According to r2SCAN, orthorhombic InCo$_{2}$Nd in Pmma, No. 51 has an occupation n_5p per In atom of 2.3 and an E$_{F}$-referenced center of mass of the occupied In 5p partial DOS of -2.42 eV.
At the r2SCAN level, tetragonal Ir$_{3}$RuCa$_{2}$Si$_{4}$ in P$\bar{4}$m2, No. 115 shows a mean Ca Bader volume of 12.5 Å^3, a mean Ru Bader volume of 19.7 Å^3, a mean Ir Bader volume of 25.8 Å^3 and a mean Si Bader volume of 11.4 Å^3.
According to r2SCAN+rVV10, tetragonal Ba$_{10}$As$_{4}$O$_{3}$ in I4/mmm, No. 139 has a ρλ along the worst axis of 142 ×10⁻¹⁶ Ω m².
According to r2SCAN, Rb2HgPdF6 in Fm-3m has an effective mass of electrons of 0.80 m_0.
According to r2SCAN, CdTeO4 in P2/c has a formation enthalpy of -1.18 eV atom⁻¹.
According to r2SCAN, cubic CuFeSc$_{2}$ in Fm$\bar{3}$m, No. 225 has an Im ε$_{inter}$ at ħω = 3 eV of 10 and an Im ε$_{inter}$ at ħω = 5 eV of 6.2.
At the r2SCAN+rVV10 level, monoclinic KHICl in Pm, No. 6 shows an occupation n_3p per K atom of 6.0, a band center ε_3p − E$_{VBM}$ of occupied K states of -12.54 eV, an occupation n_1s per H atom of 0.5, a band center ε_1s − E$_{VBM}$ of occupied H states of -5.88 eV, an occupation n_5p per I atom of 5.7 and a band center ε_5p − E$_{VBM}$ of occupied I states of -0.57 eV.
According to r2SCAN, V4NiGeC2 in P-6m2 (remark: metallic, and in good metals electrons carry most of the heat) has a bulk modulus divided by modulus of rigidity of 2.10, a longitudinal speed of sound of 7.26 km/s, a speed of sound (transverse waves) of 3.92 km/s, an average sound velocity of 4.37 km/s, a Debye temperature (Θ$_{D}$) of 581 K and a minimal lattice thermal conductivity (k$_{min}$) of 1.7 W/mK.
According to r2SCAN, orthorhombic AlMg$_{2}$Ca in Cmcm, No. 63 has a modulus of rigidity of 26.2 GPa, a Young's modulus E of 64.0 GPa, a lateral contraction ratio ν of 0.22, a ρ of 1.90 g/cm^3, a K of 37.6 GPa and a universal anisotropy factor A$_{U}$ of 0.89.
According to r2SCAN, hexagonal Ga$_{2}$Nd in P6/mmm, No. 191 has a mean atoms-in-molecules (AIM) charge on Nd of 1.47 e and a mean atoms-in-molecules (AIM) charge on Ga of -0.74 e.
At the r2SCAN level, orthorhombic Al$_{9}$Mn$_{3}$Y$_{2}$ in Cmcm, No. 63 shows a V/N of 17.0 Å³ per atom.
According to r2SCAN, hexagonal Ga$_{2}$Pt$_{4}$ZrSc in P$\bar{6}$m2, No. 187 has a reflectance (λ = 450 nm) of 48 %, a reflectance (λ = 550 nm) of 37 %, a reflectance (λ = 633 nm) of 45 % and a reflectance (λ = 650 nm) of 46 %.
At the HSE06 level, monoclinic SnPmCsS$_{3}$ in P2$_{1}$/m, No. 11 (remark: 4f levels left out) shows a calculated smallest valence-to-conduction band separation at the same k-point of 1.82 eV, a calculated band gap with SOC of 1.73 eV and a calculated direct band gap with SOC of 1.80 eV.
At the r2SCAN level, monoclinic Mo$_{2}$Sb$_{3}$ in C2/m, No. 12 shows a modulus of rigidity of 69.7 GPa, a Young's modulus E of 173 GPa, a lateral contraction ratio ν of 0.24, a ρ of 8.71 g/cm^3, a K of 110 GPa and a universal anisotropy factor A$_{U}$ of 0.71.
According to r2SCAN, orthorhombic V$_{5}$P$_{2}$N in Pbam, No. 55 has a D(E$_{F}$) of 0.49 per eV per atom.
At the r2SCAN level, tetragonal AuIrHf in I4mm, No. 107 shows a perceptual lightness L* of 70, a CIE a* of 0.00, a CIELAB b* (+ yellow, − blue) of -3 and a metric chroma C*$_{ab}$ of 3.
At the r2SCAN level, cubic Sn$_{4}$InMg$_{8}$ in Pm$\bar{3}$m, No. 221 (remark: metallic, and in good metals electrons carry most of the heat) shows a bulk modulus divided by modulus of rigidity of 2.60, a longitudinal speed of sound of 4.14 km/s, a speed of sound (transverse waves) of 2.09 km/s, an average sound velocity of 2.34 km/s, a Debye temperature (Θ$_{D}$) of 238 K and a minimal lattice thermal conductivity (k$_{min}$) of 0.54 W/mK.
According to r2SCAN+rVV10, Er(NO3)3 in P2_1/c, monoclinic has a V/N of 11.9 Å³ per atom.
According to r2SCAN, hexagonal AlCuPdZr in P$\bar{6}$m2, No. 187 has an average interband dielectric loss factor ε″ over the 800–2500 nm band of 28.
At the r2SCAN+U level, monoclinic NiZn$_{2}$SbO$_{6}$ in P2$_{1}$/m, No. 11 shows an EFG V$_{zz}$ (Ni) of -2.98 ×10²¹ V/m², an asymmetry parameter of the electric field gradient at Ni of 0.92, a Ni quadrupolar coupling constant C$_{Q}$ (absolute value) of 11.7 MHz, a highest ν$_{NQR}$(Ni) of 6.60 MHz, an EFG V$_{zz}$ (Sb) of 16.0 ×10²¹ V/m² and an asymmetry parameter of the electric field gradient at Sb of 0.56.
At the r2SCAN level, hexagonal scandium monoselenide (ScSe) in P6$_{3}$/mmc, No. 194 shows a volume dependence of the magnetic moment, ∂ln m/∂ln V of 1.91 and a K of 82.8 GPa.
According to r2SCAN+rVV10, monoclinic SrGe$_{3}$Cl$_{8}$ in Cm, No. 8 has a formation enthalpy of -1.34 eV atom⁻¹.
According to r2SCAN, monoclinic BiSnTi$_{4}$ in C2/m, No. 12 has a closest Ti–Ti contact distance of 2.86 angstrom, a minimum Ti–Sn interatomic distance of 2.91 angstrom and a minimum Ti–Bi interatomic distance of 2.94 angstrom.
At the r2SCAN level, orthorhombic NbTiSb in Pnma, No. 62 shows a mean atoms-in-molecules (AIM) charge on Ti of 1.10 e, a mean atoms-in-molecules (AIM) charge on Nb of 0.30 e and a mean atoms-in-molecules (AIM) charge on Sb of -1.40 e.